Relaxed structures from a DFT study of these cases:
- an O vacancy with added H near the interface of HfO2/SiO2 on Si(001) (model 2)
- an O vacancy near the interface of HfO2/SiO2 on Si(001) (model 2)

They can include metastable forms and reference structures, such as a clean host or a free molecule. Learned potentials proposed many of the starting structures, and made any amorphous part.

A periodic cell (H5Hf33O129Si122, charge -1), relaxed in HSE06:
289
Lattice="10.8885 0 0 0 10.8885 0 -0.2638 -0.329 39.0348" pbc="T T T"
O 7.963 7.994 0.215
O 2.743 8.082 0.287
O 2.683 2.591 0.374
Si 1.655 6.91 0.631
Si 9.031 9.184 0.582
Si 7.371 1.638 0.669
Si 6.849 6.893 0.695
Si 1.593 1.439 0.752
Si 8.982 3.446 0.759
Si 3.763 3.725 0.824
Si 3.85 9.199 0.767
Si 10.781 8.034 1.765
Si 5.477 2.532 1.879
Si 8.033 5.251 1.93
Si 10.786 2.538 1.98
Si 2.629 5.322 2.09
Si 5.377 8.041 2.099
Si 2.679 10.739 2.059
Si 8.103 10.766 2.065
Si 9.468 6.646 3.223
Si 4.103 1.212 3.331
Si 6.705 3.928 3.343
Si 1.227 9.351 3.284
Si 9.532 1.156 3.41
Si 1.218 3.949 3.363
Si 4.033 6.638 3.424
Si 6.706 9.441 3.419
Si 8.12 8.01 4.648
Si 2.673 2.581 4.652
Si 8.11 2.565 4.677
Si 5.373 5.258 4.748
Si 10.768 5.319 4.697
Si 2.612 8.018 4.679
Si 10.852 10.684 4.749
Si 5.355 10.76 4.781
Si 1.339 1.198 6.039
Si 6.756 6.65 6.037
Si 1.271 6.655 6.047
Si 6.75 1.234 6.073
Si 3.996 3.917 6.084
Si 9.439 3.935 6.063
Si 9.454 9.345 6.074
Si 3.967 9.367 6.072
Si -0.048 2.558 7.381
Si 5.388 2.576 7.435
Si 2.629 5.296 7.409
Si 8.086 5.296 7.424
Si 5.362 7.993 7.391
Si 10.817 7.995 7.429
Si 2.644 10.733 7.445
Si 8.092 10.737 7.408
Si 6.724 9.361 8.744
Si 4.031 1.199 8.772
Si 9.467 1.209 8.755
Si 1.288 3.922 8.766
Si 6.742 3.943 8.804
Si 3.997 6.644 8.777
Si 9.45 6.646 8.783
Si 1.27 9.364 8.796
Si 2.675 2.569 10.108
Si 8.153 2.595 10.141
Si 5.352 5.287 10.146
Si 10.79 5.26 10.12
Si 8.091 8.029 10.119
Si 5.383 10.715 10.111
Si 10.758 10.697 10.134
Si 2.643 8.01 10.154
Si 1.255 1.207 11.386
Si 6.795 1.173 11.417
Si 4.038 3.889 11.52
Si 1.235 6.624 11.466
Si 6.733 6.671 11.46
Si 4.022 9.387 11.5
Si 9.489 3.95 11.578
Si 9.393 9.369 11.563
Si 5.502 2.502 12.804
Si 2.599 5.259 12.796
Si 5.427 8.043 12.843
Si 2.583 10.772 12.754
Si 8.077 -0.074 12.931
Si 0.013 2.515 12.855
Si 8.039 5.331 12.876
Si 10.734 7.93 12.87
Si 3.991 1.22 14.081
Si 4.02 6.619 14.053
Si 1.24 9.369 14.085
Si 6.835 3.845 14.243
Si 9.453 1.334 14.281
Si 1.365 3.867 14.268
Si 6.663 9.463 14.313
Si 9.354 6.625 14.354
Si 4.997 4.89 15.256
Si 2.753 8.098 15.316
Si 3.424 3.108 15.385
Si 10.346 4.697 15.385
Si 10.629 10.561 15.43
Si 4.832 10.451 15.529
Si 8.3 8.421 15.654
Si 8.508 3.046 15.822
O 3.804 9.22 15.923
O 9.53 9.446 15.971
O 1.953 7.225 16.453
H 0.433 0.198 16.642
H 5.25 5.251 16.682
O 0.134 5.175 16.823
O 8.314 1.751 16.946
O 3.876 2.687 16.947
H 8.072 4.075 16.869
O 5.052 0.313 16.971
O 7.603 8.261 17.16
Si 1.052 6.322 17.429
Si 4.717 1.642 17.841
O 0.018 7.344 18.156
Si 7.703 1.383 18.386
O 6.174 2.001 18.489
O 2.055 5.536 18.457
O 7.618 10.627 18.533
Si 7.564 9.023 18.585
O 3.832 7.354 18.965
O 3.665 1.462 19.1
O 4.084 9.886 19.331
O 6.265 8.477 19.434
O 8.81 8.433 19.491
O 8.654 1.944 19.588
Si 3.019 6.102 19.604
Si 10.337 7.836 19.558
Si 4.687 8.466 19.767
Si 3.65 0.287 20.169
O 4.144 5.114 20.189
O 0.529 8.742 20.281
O 10 6.525 20.514
O 10.491 3.71 20.586
O 6.751 5.736 20.722
Si 9.658 2.312 20.813
O 1.986 6.493 20.831
O 2.242 -0.139 20.91
O 10.741 1.072 21.008
Si 5.382 5.048 21.225
O 4.181 8.267 21.317
O 4.62 0.619 21.401
O 5.545 3.501 21.634
Hf 8.242 6.693 21.564
Hf 1.975 8.434 21.637
Hf 0.236 5.197 21.776
O 6.997 10.442 21.837
Si 1.048 0.49 21.904
O 8.807 2.368 22.207
O 9.079 8.66 22.34
Si 5.618 0.128 22.531
O 6.788 7.867 22.564
O 9.141 5.418 22.694
O 0.741 9.955 22.677
O 5.046 5.671 22.752
Si 7.625 9.267 22.755
O 1.658 1.545 22.923
O 0.573 7.277 22.937
O -0.02 3.742 23.103
O 2.053 4.961 23.109
O 2.888 8.096 23.45
O 5.954 1.389 23.52
O 5.175 9.822 23.543
Hf 5.377 3.545 23.569
Hf 4.896 7.693 23.578
Hf 9.1 3.317 23.904
Hf 10.464 8.778 23.983
Hf 1.606 3.151 24.112
O 3.684 2.819 24.326
O 7.171 3.937 24.251
O 7.801 9.844 24.257
Hf 1.976 6.497 24.434
O 9.006 7.686 24.934
O -0.134 2.396 25.202
O 3.815 6.553 25.174
O 6.14 7.507 25.233
Hf 6.673 0.455 25.299
O 8.269 1.858 25.273
O 0.655 5.208 25.363
O 0.023 10.21 25.399
O 0.701 7.799 25.587
O 5.226 4.41 25.849
O 9.084 4.491 25.887
O 2.035 3.322 26.133
Hf 9.99 6.332 26.117
O 5.831 2.006 26.227
Hf 9.821 0.825 26.292
Hf 7.558 8.586 26.305
Hf 3.929 2.802 26.42
Hf 7.169 3.641 26.39
O 5.67 10.083 26.431
O 8.215 10.521 26.588
Hf 5.188 6.341 26.744
Hf 0.225 3.703 27.016
Hf 1.186 9.4 27.119
O 3.09 8.857 27.21
O 3.358 1.038 27.29
O 9.012 7.603 27.432
O 6.846 5.265 27.523
O 9.757 2.314 27.68
O 6.342 7.819 27.765
O 0.105 0.06 27.866
O 10.687 5.533 27.864
Hf 4.481 10.191 28.131
O 7.279 2.848 28.308
O 3.872 3.577 28.321
O 3.85 6.271 28.25
O 1.124 2.749 28.538
O 0.771 8 28.46
O 6.472 10.184 29.055
Hf 2.926 1.965 29.19
O 2.35 10.038 29.237
Hf 9.936 7.141 29.274
Hf 2.739 7.782 29.285
O 4.624 0.894 29.449
Hf 10.546 1.389 29.446
Hf 7.178 4.536 29.515
Hf 6.629 1.317 29.567
O 4.503 8.652 29.603
O 8.639 0.799 29.663
O 8.874 5.488 29.761
Hf 6.458 8.195 29.785
Hf 4.154 4.858 30.005
O 5.955 6.093 29.969
O 8.587 8.478 30.041
O 5.66 3.253 30.25
O 1.542 1.284 30.495
O 2.74 6.102 30.533
O 2.909 3.343 30.815
O 10.526 10.522 30.814
O 10.516 2.868 31.033
O -0.145 6.453 30.986
O 1.815 8.261 31.111
Hf 1.661 10.228 31.204
Hf 8.544 10.348 31.257
O 7.861 3.826 31.354
O 7.011 1.143 31.506
Hf 9.713 4.737 31.566
O 6.812 9.18 31.651
Hf 1.4 2.761 32.025
O 4.982 4.815 32.129
O 3.401 10.404 32.089
Hf 6.147 2.924 32.305
Hf 1.554 6.556 32.26
O 0.802 4.609 32.485
O 5.332 7.499 32.671
O 4.668 1.685 32.842
O 1.172 0.791 32.926
Si 6.2 8.789 33.117
Si 4.745 6.056 33.181
O 8.865 10.378 33.232
Si 4.221 0.205 33.277
O 9.025 5.382 33.284
O 3.173 6.235 33.375
O 0.587 7.612 33.614
O 5.38 10.044 33.723
O 6.553 3.355 34.177
O 7.413 8.469 34.152
Si 1.712 0.974 34.444
O 1.612 2.664 34.403
O 5.618 5.792 34.502
O 3.205 0.412 34.567
Si 8.558 9.565 34.602
Si 9.252 5.163 34.855
O 10.206 3.841 35.02
Si 0.04 7.663 35.113
Si 6.398 4.567 35.209
O 9.924 8.931 35.221
O 10.026 6.391 35.53
O 0.805 0.431 35.65
Si 0.813 3.596 35.553
O 7.884 4.989 35.682
O 1.632 4.934 35.794
O 7.916 10.409 35.843
O 1.328 7.563 36.131
O 5.492 4.284 36.513
Si 1.935 6.196 36.783
O 0.743 2.685 36.88
Si 0.262 1.14 37.016
O 3.552 6.197 36.963
O 9.554 1.073 37.101
Si 8.369 -0.015 37.322
Si 4.696 5.204 37.573
O 7.151 0.695 38.142
O 1.152 5.911 38.185
O 9 9.65 38.198
O 0.888 0.475 38.336
H 9.087 3.494 38.404
O 5.773 6.076 38.401
O 3.96 4.127 38.497
H 4.211 9.459 38.588

A periodic cell (H5Hf33O129Si122, net moment 1 μB), relaxed in HSE06:
289
Lattice="10.8885 0 0 0 10.8885 0 -0.2638 -0.329 39.0348" pbc="T T T"
O 7.953 7.963 0.216
O 2.728 8.055 0.29
O 2.672 2.562 0.375
Si 1.641 6.879 0.618
Si 9.018 9.156 0.573
Si 1.581 1.409 0.739
Si 7.357 1.609 0.659
Si 8.967 3.418 0.748
Si 6.837 6.863 0.689
Si 3.752 3.697 0.814
Si 3.838 9.171 0.757
Si 10.767 8.003 1.756
Si 5.463 2.501 1.871
Si 8.02 5.22 1.924
Si 10.771 2.507 1.967
Si 2.665 10.71 2.05
Si 2.614 5.292 2.08
Si 5.363 8.011 2.091
Si 8.087 10.736 2.056
Si 9.454 6.614 3.215
Si 4.088 1.182 3.322
Si 6.691 3.897 3.335
Si 1.212 9.32 3.273
Si 9.517 1.125 3.396
Si 1.202 3.918 3.351
Si 4.017 6.608 3.412
Si 6.691 9.411 3.41
Si 2.656 2.55 4.64
Si 8.103 7.978 4.637
Si 8.096 2.53 4.666
Si 5.356 5.227 4.735
Si 10.753 5.285 4.688
Si 2.596 7.987 4.667
Si 10.834 10.653 4.736
Si 5.338 10.728 4.773
Si 1.319 1.167 6.026
Si 1.256 6.623 6.037
Si 6.737 6.618 6.025
Si 6.736 1.201 6.063
Si 3.978 3.887 6.071
Si 9.422 3.898 6.052
Si 3.95 9.334 6.062
Si 9.437 9.314 6.06
Si 5.37 2.545 7.419
Si 10.825 2.525 7.375
Si 2.614 5.266 7.401
Si 8.063 5.258 7.407
Si 5.342 7.958 7.382
Si 10.799 7.963 7.414
Si 2.622 10.7 7.429
Si 8.074 10.7 7.399
Si 4.01 1.169 8.749
Si 9.449 1.173 8.743
Si 6.704 9.323 8.735
Si 1.275 3.894 8.758
Si 6.715 3.913 8.794
Si 3.979 6.612 8.775
Si 9.43 6.607 8.757
Si 1.252 9.33 8.783
Si 2.669 2.543 10.096
Si 8.131 2.563 10.12
Si 10.772 5.238 10.102
Si 2.622 7.979 10.148
Si 8.066 7.97 10.101
Si 5.351 10.681 10.086
Si 10.739 10.66 10.123
Si 5.329 5.252 10.152
Si 6.759 1.144 11.382
Si 1.253 1.169 11.359
Si 4.016 3.858 11.537
Si 9.463 3.928 11.549
Si 1.212 6.594 11.461
Si 6.714 6.628 11.47
Si 9.382 9.299 11.531
Si 4.002 9.357 11.488
Si 2.572 10.75 12.745
Si 5.483 2.449 12.81
Si 0.006 2.51 12.805
Si 2.556 5.229 12.808
Si 5.401 8.013 12.837
Si 8.039 5.298 12.889
Si 10.725 7.898 12.885
Si 8.008 10.721 12.851
Si 3.975 6.611 14.047
Si 3.964 1.195 14.089
Si 9.475 1.183 14.081
Si 1.228 9.362 14.084
Si 6.79 3.828 14.247
Si 1.318 3.814 14.282
Si 6.631 9.43 14.31
Si 9.336 6.604 14.384
Si 4.944 4.881 15.254
Si 2.746 8.109 15.339
Si 3.392 3.083 15.389
Si 10.602 10.549 15.434
Si 10.374 4.723 15.46
Si 4.826 10.453 15.547
Si 8.269 8.413 15.666
O 3.804 9.221 15.934
Si 8.376 3.419 16.035
O 9.509 9.438 15.957
O 1.955 7.256 16.481
H 0.362 0.262 16.63
H 5.218 5.232 16.676
O 8.358 2.022 16.949
O 3.853 2.676 16.939
O 0.217 5.18 16.857
O 5.058 0.328 16.977
H 7.863 4.461 16.99
O 7.568 8.302 17.16
Si 1.09 6.355 17.493
Si 4.721 1.661 17.848
O 0.023 7.347 18.189
O 7.675 -0.154 18.388
Si 7.735 1.489 18.366
O 6.194 2.07 18.432
O 2.117 5.593 18.497
Si 7.597 9.125 18.562
O 3.909 7.402 19.005
O 3.702 1.51 19.125
O 4.071 9.937 19.338
O 6.306 8.623 19.442
O 8.883 8.598 19.413
O 8.677 2.019 19.573
Si 10.348 7.905 19.582
Si 3.069 6.172 19.654
Si 4.73 8.546 19.803
Si 3.65 0.33 20.196
O 4.174 5.166 20.231
O 0.573 8.79 20.276
O 9.972 6.606 20.545
O 10.487 3.803 20.571
O 6.779 5.81 20.748
Si 9.673 2.4 20.821
O 2.238 -0.075 20.925
O 2.022 6.573 20.858
O -0.135 1.16 21.015
Si 5.416 5.118 21.264
O 4.625 0.64 21.428
O 4.235 8.365 21.356
O 5.581 3.57 21.657
Hf 8.268 6.714 21.668
Hf 1.977 8.508 21.683
Hf 0.259 5.253 21.813
O 7.026 10.483 21.761
Si 1.044 0.555 21.925
O 8.796 2.449 22.19
O 9.112 8.661 22.27
Si 5.694 0.202 22.511
O 6.826 7.946 22.611
Si 7.695 9.343 22.703
O 0.719 10.018 22.683
O 9.203 5.452 22.776
O 5.085 5.753 22.78
O 1.681 1.589 22.943
O 0.596 7.358 22.953
O 0.012 3.737 23.069
O 2.05 5.033 23.112
O 6.045 1.477 23.462
O 2.937 8.177 23.485
Hf 5.421 3.548 23.595
Hf 4.937 7.73 23.614
O 5.356 9.95 23.637
Hf 9.134 3.344 23.922
Hf 10.422 8.853 24.021
Hf 1.631 3.208 24.124
O 8.043 9.989 24.145
O 3.699 2.846 24.315
O 7.21 3.988 24.263
Hf 1.987 6.568 24.453
O 8.994 7.718 24.958
Hf 6.691 0.416 25.238
O -0.115 2.427 25.205
O 3.839 6.572 25.172
O 8.283 1.87 25.26
O 6.166 7.527 25.263
O 0.677 5.235 25.352
O 0.065 10.251 25.422
O 0.69 7.834 25.593
O 5.241 4.398 25.854
O 9.112 4.5 25.899
O 5.844 1.987 26.14
O 2.059 3.342 26.142
Hf 10.004 6.349 26.119
Hf 9.824 0.845 26.289
Hf 3.945 2.777 26.415
Hf 7.189 3.622 26.389
Hf 7.551 8.58 26.389
O 5.717 10.063 26.434
O 8.226 10.515 26.562
Hf 5.197 6.32 26.755
Hf 0.24 3.715 27.022
O 3.111 8.822 27.217
Hf 1.213 9.432 27.161
O 3.369 1.007 27.268
O 6.863 5.249 27.526
O 9.006 7.583 27.458
O 9.755 2.333 27.68
O 6.327 7.795 27.805
O 0.091 0.074 27.88
O -0.176 5.547 27.861
Hf 4.503 10.155 28.125
O 3.856 6.235 28.249
O 7.254 2.816 28.298
O 3.889 3.535 28.32
O 1.129 2.739 28.534
O 0.768 8.004 28.464
O 6.479 10.148 29.066
Hf 2.921 1.927 29.176
O 2.334 10.037 29.203
Hf 9.941 7.126 29.289
Hf 2.741 7.747 29.275
O 4.625 0.861 29.436
Hf 10.536 1.39 29.449
Hf 7.185 4.509 29.516
Hf 6.625 1.291 29.571
O 4.49 8.633 29.619
O 8.635 0.784 29.658
O 8.889 5.457 29.754
Hf 6.441 8.16 29.836
Hf 4.154 4.816 30.01
O 5.957 6.058 29.979
O 8.574 8.447 30.061
O 5.667 3.222 30.257
O 1.533 1.266 30.489
O 2.738 6.07 30.526
O 2.915 3.305 30.809
O 10.521 10.503 30.81
O 10.516 2.854 31.039
O -0.149 6.442 31.001
O 1.823 8.243 31.098
Hf 1.652 10.211 31.192
Hf 8.542 10.329 31.256
O 7.865 3.807 31.356
O 7.016 1.119 31.51
Hf 9.714 4.72 31.573
O 6.803 9.179 31.665
Hf 1.402 2.741 32.022
O 4.975 4.78 32.133
O 3.393 10.396 32.075
Hf 6.152 2.894 32.311
Hf 1.56 6.541 32.258
O 0.811 4.592 32.484
O 5.356 7.461 32.646
O 1.161 0.767 32.916
O 4.68 1.653 32.858
Si 6.195 8.763 33.124
Si 4.75 6.03 33.175
O 8.867 10.353 33.231
Si 4.211 0.176 33.279
O 9.021 5.365 33.289
O 3.181 6.23 33.372
O 0.591 7.595 33.613
O 5.351 9.998 33.735
O 6.564 3.336 34.179
O 7.409 8.446 34.157
Si 1.696 0.945 34.434
O 1.602 2.636 34.398
O 5.618 5.773 34.501
O 3.187 0.381 34.563
Si 8.558 9.54 34.599
Si 9.249 5.144 34.859
O 10.199 3.818 35.022
Si 0.04 7.643 35.11
Si 6.401 4.549 35.207
O 9.92 8.908 35.225
Si 0.807 3.57 35.547
O 10.031 6.368 35.532
O 0.784 0.406 35.639
O 7.882 4.976 35.691
O 1.631 4.906 35.789
O 7.913 10.389 35.838
O 1.327 7.541 36.131
O 5.489 4.259 36.508
Si 1.928 6.17 36.773
O 0.738 2.659 36.877
Si 0.251 1.116 37.006
O 3.544 6.172 36.966
O 9.543 1.053 37.113
Si 8.36 -0.039 37.315
Si 4.688 5.175 37.563
O 7.138 0.665 38.139
O 1.143 5.882 38.177
O 8.988 9.625 38.197
O 0.88 0.445 38.326
H 9.073 3.472 38.396
O 5.761 6.046 38.401
O 3.955 4.097 38.492
H 4.198 9.431 38.58
